{"compound": "clean Si(001)-2×1", "system": "band of the bend of GeH bonded to three Si (2 modes per cell) at the reacting site after the step SiH4(g) → SiH3* + H* (at neighbouring atoms of two dimers in one row (bare Ge and bare Ge)), 2.4 nm² cell", "method": "r²SCAN+rVV10", "remark": "the product may have lower forms", "ω_harm (intensity-weighted mean) [1/cm]": 570, "harmonic wavenumber after deuteration (H → D) [1/cm]": 406}
{"compound": "pristine Ru(0001)", "system": "reaction PhNMe2 → C8H10N* + H* (by C-H scission; PhNMe2 = N,N-dimethylaniline), 1.01 nm² cell, gas at 10 Pa", "method": "transition-state theory on rev-vdW-DF2//r²SCAN+rVV10", "remark": "this method missed its lab check on sticking probabilities", "activation energy for reaction out of the adsorbed state from the Arrhenius equation at 250 °C [eV]": 0.61, "log10 of the forward rate constant from the adsorbed state (s⁻¹) at 250 °C": 7.0, "decadic logarithm of the reverse reaction rate constant, k in s⁻¹, at 250 °C": 4.2, "log10 of the reactive sticking probability at 250 °C": 0.0}
{"compound": "a-InGaZnO4", "system": "O atom (bonded to 3 In and 1 Zn; 2.53 Å from the defect) at an O vacancy holding one H (charge -1; as H on metal; the missing O was bonded to 3 In and 1 Ga; nearest metals Ga at 1.5 Å, Zn at 1.9 Å, Ga at 2.2 Å, Zn at 3.2 Å and Ga at 3.3 Å)", "method": "HSE06 on r²SCAN geometries", "remark": "such values missed their lab check; a learned potential made the glass; metals trap two of the electrons, and in HSE06 such forms are almost never as stable as charge +1", "C_Q (e²qQ/h) of ¹⁷O [MHz]": 3.21}
{"compound": "bare monoclinic ZrO2(-111)", "system": "surface Zr atom (bonded to 6 O and 2 H, and to B of the adsorbate; 1.3 Å below the adsorbate-free surface's top heavy atom) beside reacted B2H6 (rearranged), coverage 0.75 per nm²", "method": "r²SCAN ΔSCF on r²SCAN+rVV10 geometries", "remark": "its lab check passed, but had no case like this; its calibration, in a metal, may not carry over; other products may be lower; less sure for a transition metal in a compound", "Zr 3d5/2 BE (vs. E_vac of the adsorbate-free surface, one-point calibration to experiment) [eV]": 186.80}
{"compound": "methyl-functionalized amorphous SiO2 (model of SiOCH) with 2.8 Si-CH3/nm² and 1.4 OH/nm²", "system": "tricarbonyl(1,3-cyclohexadiene)ruthenium adsorbed on a full inhibitor layer of acetic acid (bound by AcOH + OH* → C2H3O2* + H2O; 0.7 per nm²), 1.45 nm² cell, gas at 10 Pa", "method": "transition-state theory on ωB97M-V//r²SCAN+rVV10", "remark": "not checked against measurements; one patch of a glass that a learned potential made; the slab may have a lower form; with estimated vibrations", "log10 of the equilibrium fractional coverage of the molecular (non-dissociated) precursor state at 250 °C, ignoring its reactions": -8.9}
{"compound": "an interstitial N2 molecule in amorphous In-Ga-Zn oxide (In:Ga:Zn = 2:1:1)", "system": "charge 0, as an N2 molecule, with N bonded to no metal, and N bonded to Zn at 2.43 Å", "method": "r2SCAN", "remark": "a learned potential made the glass", "d(N–N) [Å]": 1.095, "ω_max of the defect (harmonic, host fixed) [1/cm]": 2383, "average Bader charge of those N atoms [e]": -0.04}
{"compound": "TiN(111), with a full layer of O in the places of the next N, and H on one O in three", "system": "reaction OH* + BuSH → SBu* + H2O (BuSH = butanethiol), 0.93 nm² cell, gas at 10 Pa", "method": "transition-state theory on rev-vdW-DF2//r²SCAN+rVV10", "remark": "this method missed its lab check on sticking probabilities", "activation energy for reaction out of the adsorbed state from the Arrhenius equation at 250 °C [eV]": 2.95, "log10 of the forward rate constant from the adsorbed state (s⁻¹) at 250 °C": -16.3, "decadic logarithm of the reverse reaction rate constant, k in s⁻¹, at 250 °C": -9.2, "log10 of the reactive sticking probability at 250 °C": -27.3}
{"compound": "beta-Si3N4", "system": "Vac_N–Mg_Si center, on the N site with 3 Si neighbours at a mean 1.74 Å, net spin 1 μB at charge -2 and 0 μB at charge -3", "method": "DD-r²SCAN", "remark": "the pair isn't bound at some charges; such barriers missed their lab check, and real ones can be far lower", "classical electron-capture energy barrier from the crossing of the configuration-coordinate curves, initial charge -2 [eV]": 0.09, "Marcus barrier for electron capture in charge state -2 [eV]": 0.08}
{"compound": "chlorinated monoclinic HfO2(-111), with 9.2 Cl per nm²", "system": "reaction HfBr* + Cl* + HBr(g) → HfBr2* + HCl(g) at a top Hf atom (originally bonded to 4 O and 3 Cl), 1.31 nm² cell", "method": "rev-vdW-DF2//r²SCAN+rVV10", "remark": "not checked against measurements; includes the strain of a crowded layer; may include a rearrangement of the surface", "energy change on ligand uptake [eV]": 0.03}
{"compound": "(3-dimethylaminopropyl)dimethylindium adsorbed on bare β-Ga2O3(010)", "system": "coverage 0.73 per nm², intact", "method": "RPBE-D3//r²SCAN+rVV10", "remark": "not checked against measurements; partly dissociated, with a bond stretched by over 18%; the surface is metastable, as it has a lower form; at best metastable, as a reacted form is lower in r2SCAN+rVV10", "adsorption energy (negative if bound) [eV]": -2.54}
{"compound": "an isolated pair of neutral Sr and Nb atoms", "system": "lowest electronic state found", "method": "scalar-relativistic r²SCAN", "HOMO energy at 0.7 Å [eV]": -4.96, "HOMO energy at 0.8 Å [eV]": -4.90, "HOMO energy at 0.9 Å [eV]": -4.94, "HOMO energy at 1 Å [eV]": -4.80, "HOMO energy at 1.1 Å [eV]": -4.55, "HOMO energy at 1.2 Å [eV]": -4.54}
{"compound": "hydroxylated wz-ZnO(0001) with 5.6 bridging OH per nm²", "system": "reaction O-H* + SnMe4 → O-SnMe3* + CH4 (first ligand exchange), 1.08 nm² cell", "method": "transition-state theory on r²SCAN+rVV10", "remark": "this method missed its lab check on barriers; the polar slab has an unscreened field", "log10 of the rate coefficient in s⁻¹ for crossing the barrier out of the adsorbed state at 100 °C": 4.2, "log10 of the rate coefficient in s⁻¹ for crossing the barrier out of the adsorbed state at 200 °C": 5.9, "log10 of the rate coefficient in s⁻¹ for crossing the barrier out of the adsorbed state at 300 °C": 7.0, "log10 of the rate coefficient in s⁻¹ for crossing the barrier out of the adsorbed state at 400 °C": 7.7}
{"compound": "pristine Mo(110)", "system": "reaction [CHO2]* + MoCl5 → Cl* + [CHO2]MoCl4* at a full inhibitor layer of HCOOH (bound by HCOOH → CHO2* + ½ H2; 7.2 per nm²), 1.54 nm² cell, gas at 10 Pa", "method": "transition-state theory on optB88-vdW//r²SCAN+rVV10", "remark": "not checked against measurements; each molecule is taken to wait as the bound ion; from a constrained structure, not a true saddle; the adsorbed precursor is ionized, so this holds only at about one per cell; the constraint may raise the top; the product can fall back, so it assumes a further step that takes 1 s; with estimated vibrations", "log10 of the net turnover frequency in s⁻¹ at 250 °C, neglecting competing reactions": -8.1, "log10 of the net turnover frequency in s⁻¹ at 400 °C, neglecting competing reactions": -8.3, "log10 of the net turnover frequency in s⁻¹ at 550 °C, neglecting competing reactions": -9.4}
{"compound": "theta-Al2O3", "system": "H_i–Si_Al center, in its lowest form at each charge", "method": "HSE06", "remark": "the pair may not be bound; not checked against measurements", "ε(+2/0) − E_VBM at ΔV/V = -1.5% (hydrostatic) [eV]": 3.620, "ε(+2/0) − E_VBM at ΔV/V = +1.5% (hydrostatic) [eV]": 3.625, "defect level E(+2/0) − E_v, (001) biaxial strain of -2% [eV]": 3.555, "defect level E(+2/0) − E_v, (001) biaxial strain of +2% [eV]": 3.695, "(+2/0) charge transition level above the VBM at -1% strain under uniaxial stress along [100] [eV]": 3.628, "(+2/0) charge transition level above the VBM at +1% strain under uniaxial stress along [100] [eV]": 3.617}
{"compound": "GaN", "system": "N_i–Al_Ga center, charge 0, spin 1/2, about C1 symmetry, nucleus: Ga with 4 N at 1.86 to 1.93 Å, 1.86 Å from the atom with the most spin", "method": "HSE06", "C_Q(⁶⁹Ga) [MHz]": 12.8, "η": 0.59, "spin density integrated over the atom's Voronoi cell [electrons]": -0.001, "s contribution to the site's PAW-sphere spin magnetisation [electrons]": -0.004, "N_p↑ − N_p↓ in the atom's PAW sphere [electrons]": -0.009, "integrated d spin density inside the atomic PAW sphere [electrons]": 0.008}
{"compound": "a regular Si-O bond near the interface of SiO2 on the polar faces of GaN", "system": "1.3 Å into the amorphous SiO2 from interface 1, the Ga face, (0001), of GaN against SiO2, total charge 0, reaction: Si-O + HF → Si-F + H-O", "method": "HSE06", "remark": "one path at one site in one model; not checked against measurements", "initial-state energy relative to the isolated neutral site and gas-phase HF [eV]": -0.53, "E_TS relative to neutral site + HF(g) [eV]": 1.40, "formation energy of the final state from the neutral site and gas-phase HF [eV]": -0.82}
{"compound": "isolated neutral Ne–Co diatomic system", "system": "lowest electronic state found, spin-unrestricted", "method": "scalar-relativistic MP2", "remark": "less sure, as one determinant describes the pair poorly; unlike r2SCAN's", "net unpaired electron count at an internuclear distance of 1.6 Å": 1}
{"compound": "rutile SnO2", "system": "Vac_Sn defect, charge -2, spin 1, about Ci symmetry, nucleus: Sn with 6 O at 2.02 to 2.08 Å, 2.07 Å from the atom with the most spin, mean of 2 alike", "method": "r²SCAN on HSE06 geometries", "remark": "this charge is never the stable one; the isotropic part lacks core polarization", "isotropic ¹¹⁹Sn hyperfine coupling constant A_iso [MHz]": 125, "anisotropic part (A∥ − a)/2 of the ¹¹⁹Sn hyperfine interaction [MHz]": 2.82}
{"compound": "the reaction Al(C2H5)(Cp)* → Al(Cp)* + C2H5* on Al-terminated γ-TiAl(110)", "method": "rev-vdW-DF2", "remark": "this method puts whole depositions too far uphill", "ΔE_rxn (species adsorbed separately) [eV]": -0.01}
{"compound": "a vacancy of S in free-standing monolayer WS2 (2H) under 4% biaxial tension", "method": "r²SCAN+rVV10", "remark": "not checked against measurements", "E_f (q = 0) vs. α-S [eV]": 3.73, "formation energy of the neutral defect under W-rich conditions [eV]": 2.53, "formation energy of the neutral defect under S-rich conditions [eV]": 3.73}
{"compound": "N(CH3)3 transfer from adsorbed AlH3(N(CH3)3) to the W(110) surface (leaving adsorbed AlH3)", "method": "harmonic transition-state theory on optB88-vdW//rev-vdW-DF2", "remark": "the same calculation in rev-vdW-DF2 missed its lab check on barriers; the barrier may be too low, as DFT didn't follow the whole path; it probably has a faster way to split", "lg(k_fwd/s⁻¹) at 200 °C": -1.2, "lg(k_fwd/s⁻¹) at 300 °C": 1.3, "lg(k_fwd/s⁻¹) at 400 °C": 3.1, "log10 of the reverse rate coefficient in s⁻¹ per surface site at 300 °C, for unit coverages of the reacting species": 4.5, "log10 of the probability of reaction per surface impingement from the gas at 300 °C": 0.0}
{"compound": "the gas-phase reaction Li(dmap) → Li + dmap", "system": "dmap: 1-dimethylamino-2-propoxo", "method": "r²SCAN-D4//PBE0-D3(BJ)", "remark": "not checked against measurements", "bond dissociation enthalpy at 298 K [kJ mol⁻¹]": 371.7}
{"compound": "interstitially incorporated Ga in amorphous AlN", "system": "charge +3, Fermi level at mid-gap, mean over cells' lowest sites", "method": "HSE06 on r²SCAN geometries", "remark": "not checked against measurements; a learned potential made the glass", "dissolution energy with respect to a free Ga atom [eV]": -1.12}
{"compound": "amorphous silicon oxycarbide with 9% C and no H (modelled as Si42C10O64)", "system": "one CH4 molecule, at one cell's lowest site, centred 3.44 Å from the nearest atom of the undisturbed glass, closest contact H to O 2.61 Å, at rest", "method": "r²SCAN+rVV10", "remark": "the glass is a bond-switching model", "highest harmonic frequency from the guest-only partial Hessian [1/cm]": 3130, "2nd highest harmonic frequency of the guest (host atoms fixed) [1/cm]": 3130, "ω_harm of the guest (3rd highest mode, fixed host) [1/cm]": 3120, "rigid-host harmonic frequency ω of guest mode 4 (in descending order of frequency) [1/cm]": 3010, "rigid-host harmonic frequency ω of guest mode 5 (in descending order of frequency) [1/cm]": 1540, "rigid-host harmonic frequency ω of guest mode 6 (in descending order of frequency) [1/cm]": 1540}